First-principles data

[transition-state theory on rev-vdW-DF2//r²SCAN+rVV10] clean GaAs(001) with the β2(2×4) reconstruction, reaction Sb(CH3)3(g) → Sb(CH3)2* + CH3* (dissociative adsorption) at the two atoms of one dimer (bare As and bare As), top dimer, 2.55 nm² surface cell (remark: r2SCAN+rVV10 missed its lab check on barriers; a higher saddle may lie on the way; the adsorbed state is at another site): log10 of the rate constant of crossing the barrier in s⁻¹ (from the adsorbed state, 400 °C) = -7.4, log10 of the rate constant of crossing the barrier in s⁻¹ (from the adsorbed state, 550 °C) = -3.7, log10 of the rate constant of crossing the barrier in s⁻¹ (from the adsorbed state, 700 °C) = -1.1
[r²SCAN+rVV10] Ge(100)-(2×1), with one I on each dimer atom, etch step (*Ge)2(*GeI)GeI + I2(g) → (*Ge)(*GeI)GeI2 + *GeI (I2 breaking the Ge-Ge back bond), 1.28 nm² cell: change in the cell's outward dipole (with the products adsorbed, from the surface before the step) = 0.02 e Å
[DFT (PBEsol)] a single Pb adatom on Ir(111) (remark: the same calculation in r2SCAN+rVV10 missed its lab check on barriers): hopping diffusion barrier in the easiest direction = 0.086 eV
[optB88-vdW//rev-vdW-DF2] reaction cyclo[C(CHCH2)CHCHCHCH]* → cyclo[C(CCH2)CHCHCHCH]* + H* on Ru/Si-terminated CsCl-type RuSi(110) precovered with 14.4 Si per nm², surface cell area 0.97 nm² (remark: the same calculation in rev-vdW-DF2 missed its lab check on clean surfaces' barriers; the surface itself rearranges; the layer rearranges into a higher form than its reference, and a lower one may exist; the barrier may be too high, as the path starts above the reactants' lowest state): activation barrier from the adsorbed reactant = 1.72 eV
[optB88-vdW on rev-vdW-DF2 geometries] diamond(111), with one H on each top C atom, ordered monolayer of the alkene C14H28 (C-H* + R-CH=CH2 → C-CH2CH2R*, R = dodecyl), 5.21 molecules per nm², 2 per cell (remark: not checked against measurements): reaction energy per molecule (from the uncoated surface and the gas, negative if favourable) = -1.71 eV
[HSE06 hybrid DFT] m-ZrO₂, Mg atom occupying a Zr lattice site adjacent to a Cl atom occupying an O lattice site, charge 0, spin 1/2, on the O site with 3 Zr at a mean 2.09 Å, about C1 symmetry, nucleus: Cl with 1 Mg at 2.34 Å, 3 Zr at 2.49 to 3.26 Å and 1 O at 2.50 Å, part of the defect, 2.5 Å from the atom with the most spin (remark: this charge is never the stable one; the isotropic part lacks core polarization; in a test radical the isotropic part was over 25% off the all-electron value): principal ³⁵Cl hyperfine value (smallest in size) = 28.7 MHz, principal ³⁵Cl hyperfine value (middle in size) = 28.7 MHz, principal ³⁵Cl hyperfine value (largest in size) = 90.0 MHz
[r²SCAN on HSE06 geometries] wurtzite GaN, Zn atom occupying a Ga lattice site adjacent to a Li atom occupying a Ga lattice site, charge state -1, S = 1, approximately Cs symmetry: net spin on all the Ga atoms = -0.04 electrons, net spin on all the Li atoms = 0.05 electrons, net spin on all the N atoms = 1.96 electrons, net spin on all the Zn atoms = 0.03 electrons
[PW6B95-D3(BJ)//ωB97X-D3(BJ)] the reactant complex of the gas-phase ligand exchange MoO(CH3)3Cl + Al(CH3)3 → MoO(CH3)4 + Al(CH3)2Cl, singlet (remark: not checked against measurements): enthalpy at 298 K relative to the separated reactants = -60.3 kJ/mol
[HSE06 ΔSCF on r²SCAN+rVV10 geometries] bare wurtzite ZnO(10-10), C atom (in CH3; bonded to 3 H, and to Zn of the surface) of the adsorbed product of the step InMe3 → InMe2* + Me*, coverage 0.75 per nm² (remark: its lab check passed, but had no case like this; the product may have lower forms): core-level C 1s binding energy (from the vacuum level of the adsorbate-free surface, calibrated to one measured line) = 287.81 eV
[r²SCAN molecular dynamics] rearranged amorphous Al₂O₃ with OH, recoil ejection of H2O from the surface, single trajectory, recoil energy 1.923 eV, whole H₂O group kicked along the outward surface normal, 1 O–Al bond to the surface, group's O atom 1.98 Å below the topmost atom, 1.11 nm² cell, 0 K (remark: may be off, as the trajectory didn't conserve energy well; a learned potential made the glass): magnetic moment within the H2O's atomic spheres (at 13.3 fs) = 0.00 μB, magnetic moment within the H2O's atomic spheres (at 31.3 fs) = 0.00 μB, magnetic moment within the H2O's atomic spheres (at 56.8 fs) = 0.00 μB, magnetic moment within the H2O's atomic spheres (at 86.8 fs) = 0.00 μB, magnetic moment within the H2O's atomic spheres (at 122.8 fs) = 0.00 μB, magnetic moment within the H2O's atomic spheres (at 161.8 fs) = 0.00 μB
[LAK ΔSCF on r²SCAN geometries] am-In₂O₃, In atom (with a share of the trapped electrons; neighbours O at 2.08, 2.22 and 2.26 Å; nearest metal In at 2.93 Å; 3.18 Å from the defect) at interstitial H (charge -1; as a hydroxyl; nearest metals In at 2.4 Å, In at 2.6 Å, In at 2.6 Å, In at 2.9 Å and In at 2.9 Å) (remark: not checked against measurements; a learned potential made the glass; it may ionize in a larger cell; metals trap two of the electrons, and in HSE06 such forms are almost never as stable as charge +1; includes a lasting rearrangement of the glass; without the cell's charged background, about 0.2 eV higher per unit of positive charge): core-level In 3d binding-energy shift (relative to its element's mean in the defect-free film) = -0.29 eV
[HSE06 on r²SCAN geometries] low-density a-InGaZnO₄ (ρ = 5.24 g/cm³), In atom (bonded to 5 O; 3.69 Å from the defect) at interstitial H (charge +1; as a hydroxyl; nearest metals Ga at 2.4 Å, Ga at 2.6 Å, In at 2.8 Å, In at 3.1 Å and Zn at 3.3 Å) (remark: such values missed their lab check, which had only other elements; a learned potential made the glass; includes a lasting rearrangement of the glass): quadrupole coupling C_Q of ¹¹⁵In = -252 MHz
[PBE0-D3(BJ)/SMD//B3LYP-D4] hydrolysis of the Ge–O bond in the SiGe cluster model GeH(SiH₃)₂-OH by H2O in aqueous solution, microsolvated by 3 additional waters, in pure water, associative channel (remark: this method missed its lab check): Gibbs energy of the reactant complex relative to the separated reactants (25 °C) = 10.3 kJ/mol, Gibbs energy of the intermediate relative to the separated reactants (adduct, 25 °C) = 100.5 kJ/mol, Gibbs energy of the product complex relative to the separated reactants (25 °C) = 13.1 kJ/mol
[PBEsol (partly with r²SCAN force constants) + T-matrix and Boltzmann transport] beta-Si₃N₄, S atom occupying a N lattice site, isotropic average, 1 × 10²⁰ cm⁻³ defects of charge -1 at the N(2c) site on the C_3 axis, excluding scattering by free carriers (remark: the same calculation in r2SCAN missed its lab check on dopants that give free carriers; the defect's scattering is probably a little low; this method makes the pure crystal's conductivity far too high; a defect's relative effect may be much too large): reduction of the lattice thermal conductivity at 300 K = 49 %
[r²SCAN molecular dynamics] slab of Si(100)-(2×1) with each dimer atom capped by one H and HCl subsequently added at an areal density of 5.1 nm⁻², recoil ejection of Cl from the surface, topmost Cl, bonded to 1 surface Si atom, initial velocity along the outward normal, 1.18 nm² supercell, T = 0 K (remark: not checked against measurements): outward kinetic energy left to the Cl3Si once it has escaped (estimated after a recoil of 4.585 eV) = 0.01 eV, outward kinetic energy left to the Cl3Si once it has escaped (estimated after a recoil of 4.787 eV) = 0.19 eV, outward kinetic energy left to the Cl3Si once it has escaped (estimated after a recoil of 5.218 eV) = 0.44 eV, outward kinetic energy left to the Cl3Si once it has escaped (estimated after a recoil of 6.199 eV) = 0.63 eV
[r2SCAN meta-GGA] HfZrO4 (Pc), F on O's site next to La on Zr's site, an ordered alloy, in its lowest form at each charge (remark: not checked against measurements): lowest principal value of the elastic dipole (positive if it expands the crystal) (charge 0) = 14.4 eV, middle principal value of the elastic dipole (positive if it expands the crystal) (charge 0) = 15.6 eV, highest principal value of the elastic dipole (positive if it expands the crystal) (charge 0) = 23.1 eV
[DD-r²SCAN] HfO2 (Pca21), In on Hf's site, net spin 2 μB at charge +1 and 1 μB at charge 0 (remark: the same atoms are lower as another defect; from an extrapolated curve; such values missed their lab check): relaxation energy (charge +1, from the geometry of charge 0) = 1.19 eV, Huang Rhys factor (charge +1, from the geometry of charge 0) = 37
[r²SCAN on HSE06 geometries] 4H-SiC, F atom occupying a C lattice site adjacent to a B atom occupying a Si lattice site, 4H polytype, charge +1, spin 1/2, on the hexagonal site of Si and the quasi-cubic site of C, about C1 symmetry, nucleus: C with 4 Si at 1.88 to 1.89 Å, 4.59 Å from the atom with the most spin (remark: this charge is never the stable one; in a test radical the isotropic part was over 25% off the all-electron value): isotropic ¹³C hyperfine coupling a = 19.1 MHz, axial ¹³C hyperfine coupling b (A∥ = a + 2b) = 1.34 MHz
[HSE06 hybrid DFT] zincblende ZnS, Cl interstitial (remark: a lower state may be missing; this method missed its lab check): highest stable charge = 1 e, lowest stable charge = -1 e
[r²SCAN-D4/SMD//B3LYP-D4] aqueous-phase reaction of H₃PO₄ with Ge(OH)(OGeH₃)₃ to form P(O)(OH)₂(OGe(OH)(OGeH₃)₂) and GeH₃(OH), pure water as a continuum only, non-dissociated solutes at 1 mol/L (remark: checked against only a few measurements): Gibbs energy of reaction at 25 °C = -4.9 kJ/mol
[optB88-vdW//rev-vdW-DF2] elementary reaction cyclo[CH₂CH₂CH₂CHCH]_ads → cyclo[CH₂CH₂CHCHCH]_ads + H_ads over Al/Cu-terminated eta2-CuAl(001) (axis setting b < c < a) (remark: the same calculation in rev-vdW-DF2 missed its lab check): activation barrier from the adsorbed reactant = 1.05 eV, energy of the transition state relative to the gas-phase reactant = -0.38 eV
[r²SCAN+rVV10//rev-vdW-DF2] dissociation of adsorbed WBr₅ into adsorbed WBr₄ and Br on I-covered, Si-terminated tetragonal WSi₂(112) (5.6 I nm⁻²), surface cell area 1.24 nm² (remark: the same calculation in rev-vdW-DF2 missed its lab check on clean surfaces' barriers; the layer has a lower arrangement that the search missed; the surface itself rearranges; the layer rearranges into a higher form than its reference, and a lower one may exist; may include a further rebuilding of the surface; it binds differently on the clean surface): energy of the transition state less that on the clean surface, both relative to the gas = 3.26 eV
[LAK on r²SCAN geometries] amorphous indium gallium zinc oxide with an atomic ratio of In:Ga:Zn = 1:4:1, O atom (bonded to 1 In and 3 Ga; 2.42 Å from the defect) at interstitial H (charge -1; as a hydroxyl; nearest metals Ga at 2.3 Å, Zn at 2.6 Å, Ga at 2.6 Å, In at 2.8 Å and Zn at 2.9 Å) (remark: such values missed their lab check; a learned potential made the glass; metals trap two of the electrons, and in HSE06 such forms are almost never as stable as charge +1; includes a lasting rearrangement of the glass): quadrupole coupling C_Q of ¹⁷O = -2.53 MHz
[transition-state theory with Eckart tunneling on ωB97M-V//ωB97X-D3(BJ)] gas-phase ligand exchange Ti(CH3)2Cp2 + Zn(C2H5)2 → Ti(C2H5)(CH3)Cp2 + Zn(C2H5)(CH3) (remark: not checked against measurements): log10 of the rate constant in cm³ molecule⁻¹ s⁻¹ (100 °C, high-pressure limit) = -31.1, log10 of the rate constant in cm³ molecule⁻¹ s⁻¹ (200 °C, high-pressure limit) = -28.2, log10 of the rate constant in cm³ molecule⁻¹ s⁻¹ (300 °C, high-pressure limit) = -26.2, log10 of the rate constant in cm³ molecule⁻¹ s⁻¹ (400 °C, high-pressure limit) = -24.9
[HSE06 + transition-state theory with a kT/h prefactor] regular Al-O bond near the interface of Al₂O₃-covered In₀.₅Ga₀.₅As(001) (As-terminated), 1.7 Å into the amorphous Al2O3 from interface 1, the upper As-terminated (001) face of In0.5Ga0.5As against Al2O3, total charge 0, reaction: Al-O + H2 → Al-H + H-O (remark: one path at one site in one model; may include a change elsewhere in the stack; not checked against measurements): log10 of the zero-point-corrected forward rate per second (at 125 °C) = 1.5, log10 of the zero-point-corrected forward rate per second (at 400 °C) = 6.4, log10 of the zero-point-corrected reverse rate per second (at 125 °C) = -6.0, log10 of the zero-point-corrected reverse rate per second (at 400 °C) = 2.0
[B3LYP-D4/C-PCM] first intermediate in the aqueous cleavage of the Ge-N bond of GeF3-NH2 (a cluster model of the oxidised surface of a nitride of Ge) by HF with H3O⁺, 3 further explicit waters, etchant at 1 mol/L, its parts already together, associative path; at this point: adduct: Ge-N distance (bond to the leaving group) = 1.843 Å
[r2SCAN meta-GGA] amorphous indium-zinc oxide (1:1 In:Zn), O atom (neighbours Zn at 1.99 Å (which has 4 O), Zn at 1.99 Å (4 O), In at 2.16 Å (5 O), In at 2.17 Å (6 O)), quenched structure 6, no defects (remark: not checked against measurements; a learned potential made the glass): initial-state O 1s binding-energy shift (relative to its element's mean in the defect-free film) = -0.18 eV
[HSE06 on r²SCAN geometries] amorphous indium-zinc oxide (5:1 In:Zn), In atom (bonded to 5 O and 1 H; to 6 O without the defect; 1.94 Å from the defect) at interstitial H (charge -1; as H on metal; nearest metals In at 1.9 Å, In at 1.9 Å, In at 3.2 Å, In at 3.2 Å and In at 3.5 Å) (remark: such values missed their lab check, which had only other elements; a learned potential made the glass; usually not the lowest form at this charge; includes a lasting rearrangement of the glass; the sign means little, as η is near 1): quadrupole coupling C_Q of ¹¹⁵In = 256 MHz
[r²SCAN with spin–orbit coupling + Boltzmann transport] WNi4 (I4/m) (remark: the same calculation in r2SCAN missed its lab check): electron mean free path at 295 K, as ρλ over the phonon-limited resistivity (along a) = 4.32 nm, electron mean free path at 295 K, as ρλ over the phonon-limited resistivity (along c) = 4.59 nm, current-weighted electron mean free path at 295 K (along a) = 4.97 nm, current-weighted electron mean free path at 295 K (along c) = 5.15 nm
[r²SCAN molecular dynamics] dimerized Si₀.₅Ge₀.₅(100) (2×1) with one Cl adsorbed on every dimer atom, one impact of a neutral 25 eV Kr atom, polar angle 0°, aim 0.1 Å from highest Si, trajectory clearing Cl at 1.9 Å above the top by 0.64 Å and Si at the top by 0.10 Å, T_slab = 0 K, depth origin at the host's highest atom, positive downward (remark: one trajectory, not a mean): depth of the projectile (at 1.3 fs) = -5.69 Å, depth of the projectile (at 9.8 fs) = -5.04 Å, depth of the projectile (at 18.5 fs) = -4.39 Å, depth of the projectile (at 27.5 fs) = -3.75 Å, depth of the projectile (at 33.7 fs) = -3.37 Å, depth of the projectile (at 40.4 fs) = -3.07 Å
[HSE06 hybrid DFT] HfSiO4 (I41/amd), P on Si's site next to Y on Hf's site, charge -1, spin 1/2, about C1 symmetry, nucleus: Y with 8 O at 2.22 to 2.41 Å, part of the defect, 3.79 Å from the atom with the most spin (remark: this charge is never the stable one): net spin on the atom (in its Voronoi cell) = 0.001 electrons, net p spin on the atom (in its PAW sphere) = 0.001 electrons, net d spin on the atom (in its PAW sphere) = 0.001 electrons
[r²SCAN+rVV10//rev-vdW-DF2] hydrogen atom transfer from adsorbed SiH₃N(C(CH₃)(NCH(CH₃)₂))(CH(CH₃)₂) to the Cu(111) surface leaving adsorbed SiH₂N(C(CH₃)(NCH(CH₃)₂))(CH(CH₃)₂) (remark: the same calculation in rev-vdW-DF2 missed its lab check): energy of the transition state relative to the gas-phase reactant = -1.50 eV